Computed values

Sc2ZrPt9 in P4/mmm, #123 by r2SCAN -> nearest neighbours (Sc–Pt) 2.80 Å, nearest neighbours (Pt–Pt) 2.82 Å, nearest neighbours (Zr–Pt) 2.82 Å
FeIr3 in Pmmn by r2SCAN -> states at the Fermi level per eV per atom of its element (Fe 3d) 0.52, states at the Fermi level per eV per atom of its element (Ir 5d) 0.67
CaCoOsO6 in P312 by r²SCAN+U -> energy above hull 30 meV/atom, density 5.92 g/cm³, formation energy with spin-orbit coupling -1.697 eV/atom
Zn2PdF8 in C2/m, #12 by r2SCAN -> elastic constant (C11) 123 GPa, elastic constant (C12) 44.2 GPa, elastic constant (C13) 64.0 GPa, elastic constant (C22) 172 GPa, elastic constant (C23) 48.6 GPa, elastic constant (C33) 121 GPa
Mg7Bi in Fm-3m, #225 by r2SCAN -> formation energy -0.04 eV per atom
Sr2RhIrGa4 in Amm2 by r2SCAN -> shear modulus 30.4 GPa, Young's modulus 78.8 GPa, Poisson ratio 0.29, density 7.28 g/cm³, hydrostatic bulk modulus 60.7 GPa, universal anisotropy index 1.1
Na6RhF12 in P-1, #2 by r2SCAN -> formation energy -2.35 eV per atom
PbZrS3 in Pnma, #62 by r2SCAN -> distance to the next valence band 0.00 eV
TlInGa2I4 in P2/m, #10 by r²SCAN+rVV10 -> energy above hull 111 meV/atom, cohesive energy 2.53 eV/atom, density 5.32 g/cm³, formation energy with spin-orbit coupling -0.392 eV/atom
RhPt2B in Pmmn, #59 by r2SCAN -> electrons per atom (filled shells, Rh 4d) 8.2, band centre from the Fermi level (filled shells, Rh 4d) -2.79 eV, electrons per atom (filled shells, Pt 5d) 8.9, band centre from the Fermi level (filled shells, Pt 5d) -3.69 eV, electrons per atom (filled shells, B 2p) 2.4, band centre from the Fermi level (filled shells, B 2p) -5.48 eV
Mn4GaGeC2 in P-6m2, #187 by r2SCAN -> interband ε2 (3 eV) 15, interband ε2 (5 eV) 14
SiTe3 in Pnma, #62 by HSE06 -> calculated least direct gap 0.77 eV, calculated band gap with spin-orbit coupling 0.39 eV, calculated least direct gap with spin-orbit coupling 0.81 eV
Ti5VC6 in C2/m, #12 by r2SCAN -> states at the Fermi level per eV per atom of its element (Ti 3d) 0.23, states at the Fermi level per eV per atom of its element (V 3d) 0.66, states at the Fermi level per eV per atom of its element (C 2p) 0.14
Ba3Au2 in R-3, #148 by r2SCAN -> formation energy -0.66 eV per atom
Sr3PdIrO6 in C2/c, #15 by HSE06 -> calculated band gap 1.58 eV
CaNbSbO6 in P-31c, #163 by r²SCAN shifted to the HSE06 gap -> refractive index at long wavelengths 1.96, electronic permittivity 3.86, refractive index at 589 nm 2.01, birefringence at long wavelengths 0.138, birefringence at 589 nm 0.152, Abbe number 30
TlV2SbO8 in Pnma, #62 by r²SCAN shifted to the HSE06 gap -> refractive index at 589 nm (along a) 2.13, refractive index at 589 nm (along b) 2.07, refractive index at 589 nm (along c) 2.14
Mg3Zr2In3 in Pmmm, #47 by r2SCAN -> mean Bader charge (Mg) 1.34 e, mean Bader charge (Zr) 0.37 e, mean Bader charge (In) -1.59 e
Cu2MnTe2 in F-43m, #216 by r2SCAN -> mean electron effective mass 1.60 electron masses
LaRuPN in P4/nmm, #129 by r2SCAN -> permittivity at 633 nm (ε1) 9.7, permittivity at 633 nm (ε2) 7.1
InGa4Al in C2/m, #12 by r2SCAN -> mean Bader basin volume (In) 24.1 Å³, mean Bader basin volume (Ga) 21.3 Å³, mean Bader basin volume (Al) 14.7 Å³
KCoAsO4 in R-3, #148 by r²SCAN+U -> formation energy -1.70 eV per atom
Tl2PtI4 in P4/mmm, #123 by r²SCAN+rVV10 -> hole mass (in the ab plane) 0.71 m_e, hole mass (along c) 0.35 m_e
LiCrSnS4 in Imma, #74 by HSE06 -> calculated least direct gap 1.79 eV, calculated band gap with spin-orbit coupling 1.78 eV
Ta6V3Ni3C2 in Imm2, #44 by r2SCAN -> mean Bader basin volume (Ta) 14.8 Å³, mean Bader basin volume (V) 11.6 Å³, mean Bader basin volume (Ni) 14.4 Å³, mean Bader basin volume (C) 10.9 Å³
BaZnP2 in I4/mmm by r2SCAN -> formation energy -0.74 eV per atom
RbMnCl2F in P4/mmm, #123 by r²SCAN+U -> hole mass (in the ab plane) 7.8 m_e, hole mass (along c) 2.5 m_e
NbMn3Pd12 in P4/mmm, #123 by r2SCAN -> field gradient Vzz (Nb) -0.92 ×10²¹ V/m², field gradient's asymmetry (Nb) 0.00, quadrupole coupling size (Nb) 7.11 MHz, highest NQR line (Nb) 1.19 MHz
ScNbPd6 in P4/mmm by r2SCAN (remark: metallic, and in good metals electrons carry most of the heat) -> bulk over shear modulus 2.09, longitudinal sound speed 5.41 km/s, transverse sound speed 2.92 km/s, mean sound speed 3.26 km/s, Debye temperature 390 K, minimum lattice thermal conductivity 1.0 W/(m K)
Na3Ag3CdBr8 in R-3m, #166 by r²SCAN+rVV10 -> nearest neighbours (Cd–Br) 2.80 Å, nearest neighbours (Ag–Br) 2.88 Å, nearest neighbours (Na–Br) 2.92 Å
Ba3SbP in P21/c, #14 by r²SCAN+rVV10 -> shear modulus 13.4 GPa, Young's modulus 34.7 GPa, Poisson ratio 0.29, density 4.75 g/cm³, hydrostatic bulk modulus 25.7 GPa, universal anisotropy index 1.6
Zr4SnC3 in P63/mmc, #194 by r2SCAN -> mean Bader charge (Zr) 1.81 e, mean Bader charge (Sn) -0.99 e, mean Bader charge (C) -2.09 e